DFT results

crystal & space group & system & method & remark & result \\
\hline
Ag₂K & P6₃/mmc, no. 194 & r²SCAN geometry & HSE06 + Boltzmann transport with a constant relaxation time & the same calculation in r2SCAN missed its lab check on Hall coefficients for a constant mean free path & ordinary weak-field Hall coefficient at 295 K (negative if electron-like) (field along a) -1.54 ×10⁻¹⁰ m³/C; ordinary weak-field Hall coefficient at 295 K (negative if electron-like) (field along c) -3.32 ×10⁻¹⁰ m³/C; ordinary weak-field Hall coefficient at 295 K (negative if electron-like) (averaged over directions) -2.13 ×10⁻¹⁰ m³/C \\
an isolated pair of neutral Ar and Y atoms & - & lowest electronic state found, relative to the separate atoms & scalar-relativistic LDA & not checked against measurements & interaction energy (0.6 Å apart) 749.0 eV; interaction energy (0.7 Å apart) 470.7 eV; interaction energy (0.8 Å apart) 306.9 eV; interaction energy (0.9 Å apart) 201.6 eV; interaction energy (1 Å apart) 133.4 eV; interaction energy (1.1 Å apart) 90.32 eV \\
acetylacetone (enol) adsorbed on hydroxylated monoclinic HfO2(-111), with 2.3 terminal OH and 2.3 bridging OH per nm² & - & molecular adsorption, coverage 0.76 nm⁻² & rev-vdW-DF2//r²SCAN+rVV10 & not checked against measurements; at best metastable, as a reacted form is lower in r2SCAN+rVV10; a bond of the surface opens & adsorption energy (negative if bound) -1.12 eV \\
the aqueous conversion of [WO2F2(H2O)2] (octahedral, singlet) to [WOF2(OH)2(H2O)] (octahedral, singlet) & - & balanced by liquid water & ωB97M-V/SMD//B3LYP-D4 with 12 explicit outer waters and a learned potential's vibrations & not checked against measurements; unsure by about 10 kJ/mol & standard Gibbs energy change at 25 °C 17.0 kJ/mol \\
Ru at an Ta site in a-TaN & - & site-averaged & RPBE on r²SCAN geometries & not checked against measurements; a learned potential made the glass & substitution energy (against bulk Ru and bulk Ta) 2.24 eV \\
the reaction HI* → H* + I* on Si-terminated HfSi(210) (axes b < c < a) & - & - & optB88-vdW//rev-vdW-DF2 & the same calculation in rev-vdW-DF2 missed its lab check; the saddle is mainly another motion than the bond's breaking & activation barrier from the adsorbed reactant 0.12 eV; energy of the transition state relative to the gas-phase reactant -0.65 eV \\
SiH3N(C(CH3)(NCH(CH3)2))(CH(CH3)2) adsorbed on Ni-terminated δ-Ni2Si(100) (axes b < a < c) & - & - & rev-vdW-DF2 & - & shortest bond from adsorbate N to surface Ni 1.99 Å; shortest bond from adsorbate Si to surface Ni 2.25 Å; shortest bond from adsorbate H to surface Ni 1.55 Å; longest C-C bond length within the adsorbate 1.53 Å; longest C-N bond length within the adsorbate 1.50 Å; N-Si bond length within the adsorbate 1.79 Å \\
NiF₂(110) & - & reaction Ni(hfac)* + F* → Ni vacancy + NiF(hfac)(g) at a top Ni atom (originally bonded to 5 F), surface area of 1.20 nm² per cell & HSE06-D3(BJ)//r²SCAN+rVV10 & not checked against measurements & desorption energy of the etch product 4.96 eV \\
amorphous Si2N2O with 1.7 NH2, 3.4 OH and 3.4 NH per nm² & - & reaction O-H* + MoCl5 → O-MoCl4* + HCl at a full inhibitor layer of (dimethylamino)trimethylsilane (bound by SiMe3(NMe2) + H* → SiC3H9* + C2H7N; 2.5 per nm²), less one molecule per cell,, 1.18 nm² cell, gas at 10 Pa & transition-state theory on r²SCAN+rVV10 & not checked against measurements; an unconfirmed saddle; its edge-sharing tetrahedra may be unusually reactive; one patch of a glass that a learned potential made; the slab has a lower form; with estimated vibrations & Arrhenius activation energy of the reaction from the adsorbed state (400 °C) 0.47 eV; log10 of the prefactor of the reaction from the adsorbed state in s⁻¹ (400 °C) 9.3; log10 of the rate constant of the reaction from the adsorbed state in s⁻¹ (400 °C) 5.8; log10 of the reverse rate constant in s⁻¹ (400 °C) -1.7; log10 of the reaction probability per collision (400 °C) -6.3 \\
a free-standing (101) film of 8 cation layers cut from polar orthorhombic (Pca21) ZrO2 & - & polar axis c, with 1 × (O²⁻ added on the positive face and O²⁻ taken off on the negative face) per 37 Å² cell & r²SCAN+rVV10 & not checked against measurements & mean bond length of O bound to 2 cations (at the polarization's negative face) 2.06 Å; mean Bader charge of O bound to 2 cations (at the polarization's negative face) -1.32 e; mean bond length of O bound to 3 cations (at the polarization's negative face) 2.12 Å; mean Bader charge of O bound to 3 cations (at the polarization's negative face) -1.32 e \\
non-crystalline In-Zn oxide of metal composition In:Zn = 1:2 & - & In atom (neighbours O at 2.09, 2.10, 2.12, 2.15 and 2.20 Å; nearest metal Zn at 2.87 Å; 2.54 Å from the defect) at interstitial H (charge 0; as H on metal; nearest metals Zn at 2.2 Å, In at 2.5 Å, In at 2.6 Å, In at 2.9 Å and Zn at 3.0 Å) & HSE06 on r²SCAN geometries & a learned potential made the glass; the structure isn't a minimum in HSE06; this method's Ga and In couplings were 30 to 70% too small in two measured radicals; the isotropic part lacks core polarization; this form is never the stable one in HSE06 & isotropic ¹¹⁵In hyperfine coupling -105 MHz; principal ¹¹⁵In hyperfine value (smallest in size) -101 MHz; principal ¹¹⁵In hyperfine value (middle in size) -105 MHz; principal ¹¹⁵In hyperfine value (largest in size) -107 MHz \\
gas-phase dissociation Ti(CF3)(OMe)3⁺ → Ti(OMe)3 + CF3⁺ & - & - & ωB97M-V//ωB97X-D3(BJ) & not checked against measurements & dissociation energy at 0 K 2.61 eV \\
acid attack by H₃O⁺ on the phosphosilicate glass (PSG) model cluster Si(OH)₃-OPO(OH)₂ in water with hydrolysis of the Si–O bond & - & 3 additional explicit H₂O, etchant at 1 mol L⁻¹, associative reaction path & DLPNO-CCSD(T)/CBS//B3LYP-D4 plus ωB97M-V/SMD solvation & this method missed its lab check; in ωB97M-V/SMD it lies below a neighboring minimum, so is no barrier from that side; probably too high, as the hydronium must stay beside the bond & Gibbs energy of the first transition state relative to the separated reactants (Si-O forms, 25 °C) 45.5 kJ/mol; Gibbs energy of the second transition state relative to the separated reactants (H transfer, 25 °C) 60.1 kJ/mol; Gibbs energy of the third transition state relative to the separated reactants (Si-O breaks, 25 °C) 61.7 kJ/mol \\
chlorine atom adsorbed on the clean (10-10) facet of GaN & - & areal density of adsorbates: 1.01 nm⁻² & RPBE-D3//r²SCAN+rVV10 & not checked against measurements & adsorption energy (negative if bound) -2.62 eV; adsorption energy (against half a free Cl2 molecule) -1.33 eV \\
amorphous InGaZnO4 & - & Zn atom (bonded to 5 O; 3.49 Å from the defect) at an O vacancy (charge 0; the missing O was bonded to 1 In, 2 Ga and 1 Zn; nearest metals In at 1.6 Å, Zn at 2.0 Å, Ga at 2.3 Å, Ga at 2.5 Å and Ga at 2.8 Å) & LAK on r²SCAN geometries & such values missed their lab check; a learned potential made the glass & quadrupole coupling C_Q of ⁶⁷Zn -17.8 MHz \\
H-terminated Si(111) (one H per top-layer Si atom) & - & C atom (in C2H5O2; bonded to 3 H and C) of reacted acetic acid (turned into C2H5O2 (with H from the slab, on Si)), adsorbed at an areal density of 0.87/nm² & r²SCAN ΔSCF on r²SCAN+rVV10 geometries & not checked against measurements; other products may be lower & core-level C 1s binding-energy shift (relative to C bonded to 3 H and C in gaseous AcOH) -1.53 eV; initial-state part of the C 1s shift (relative to C bonded to 3 H and C in gaseous AcOH) -0.14 eV; final-state (screening) part of the C 1s shift (relative to C bonded to 3 H and C in gaseous AcOH) -1.39 eV \\
3C-CSi & F-43m, no. 216 & Fe incorporated on the Si sublattice (FeSi), charge state -1, 5 unpaired electrons & PBEsol & its small supercell probably lowers the symmetry & distance from Fe to C (the 4 nearest C) 1.98 Å; stretching force constant between Fe and C (the 4 nearest C) 8.4 eV/Å² \\
gas-phase reaction AlH2(OMe) → AlH(OMe) + H & - & - & PBE0-D3(BJ) & not checked against measurements & bond dissociation enthalpy at 298 K 332.5 kJ/mol; reaction entropy at 298 K and 1 bar 117 J/(mol K) \\
fluorite CaF₂ & - & H-O pair (Hᵢ–O_F), ground-state configuration in each charge state & DD-r²SCAN & the pair may not be bound; not checked against measurements & transition level above valence band (+2/+1) 2.93 eV; pressure coefficient of the transition level's height above the valence band (+2/+1) -54 meV/GPa; pressure coefficient of the transition level's depth below the conduction band (+2/+1) 125 meV/GPa \\
bare W(110) against amorphous Si₃N₄ having 4.3 NH₂ and 4.3 NH sites per nm² & - & initial uptake of MoF6 after the inhibitor bis(dimethylamino)dimethylsilane (100 Pa; a full layer wherever it stays), gas-phase precursor at a pressure of 10 Pa & transition-state theory on optB88-vdW//r²SCAN+rVV10 (no better than guessing on published processes) & r2SCAN+rVV10 missed its lab check on sticking probabilities; first steps on ideal surfaces, not a film's selectivity; one patch of a glass that a learned potential made; the slab has a lower form; this approach missed its lab check on selectivity; uptake on W(110) may be too high & log10 of the uptake rate on W(110) over that on Si3N4 (250 °C) 0.5; log10 of the uptake rate on W(110) over that on Si3N4 (400 °C) 1.8 \\
pristine RuAl(110) & - & surface Ru atom (bonded to 6 Al and 4 Ru, and to 2 C and Co of the adsorbate; 0.2 Å above the adsorbate-free surface's top heavy atom) beside intact adsorbed dicobalt hexacarbonyl tert-butylacetylene, adsorbed at an areal density of 1.00/nm² & PBEsol ΔSCF on r²SCAN+rVV10 geometries & its lab check passed, but had no case like this; its calibration, in a metal, may not carry over; at best metastable, as a reacted form is lower & core-level Ru 3d5/2 binding energy (from the Fermi level, calibrated to one measured line) 279.31 eV \\
SiF₂* dissociation to SiF* + F* at the (110) surface of tungsten & - & - & harmonic transition-state theory on RPBE//rev-vdW-DF2 & - & log10 of the forward rate constant in s⁻¹ (200 °C) 10.7; log10 of the forward rate constant in s⁻¹ (300 °C) 11.0; log10 of the forward rate constant in s⁻¹ (400 °C) 11.2; log10 of the backward rate constant in s⁻¹ (300 °C, per site at unit coverages) 7.7; log10 of the reaction probability per collision from the gas (300 °C) 0.0 \\
pristine NiSi(010) in the Pnma setting with b as the smallest lattice parameter & - & reacted SiF4 (split into F3Si (on Si) and F (on Si)), adsorbed at an areal density of 0.89/nm² & r²SCAN on r²SCAN+rVV10 geometries & the thin slab distorts; the surface is metastable, as it has a lower form; other products may be lower & work function with the adsorbate 5.34 eV \\
an isolated pair of neutral Mg and Al atoms & - & lowest electronic state found, classical scattering by the repulsive part of the potential, by centre-of-mass energy & scalar-relativistic LDA & not checked against measurements & momentum-transfer cross section (at 100 eV) 2.43 Å²; momentum-transfer cross section (at 300 eV) 1.35 Å²; momentum-transfer cross section (at 1000 eV) 0.565 Å²; momentum-transfer cross section (at 3000 eV) 0.224 Å² \\